DFT results

Al0.8125Ga0.1875As/In0.4375Ga0.5625As on GaAs(001) was studied in HSE06+SOC, where its conduction band step from Al0.8125Ga0.1875As to In0.4375Ga0.5625As equals -0.555 eV, its valence band step from In0.4375Ga0.5625As to Al0.8125Ga0.1875As equals -0.628 eV, its theoretical energy gap of Al0.8125Ga0.1875As equals 1.967 eV and its theoretical energy gap of In0.4375Ga0.5625As equals 0.784 eV.